O vacancy with added F near the interface of monoclinic HfO2(001) on amorphous SiO2, d = 0.8 Å from interface 2 into m-HfO2 by DFT-r2SCAN (remark: one site in one model; includes a wider rearrangement of the stack; the same calculation in HSE06 missed its lab check) -> CTL (0/-1) relative to the m-HfO2 VBM 4.48 eV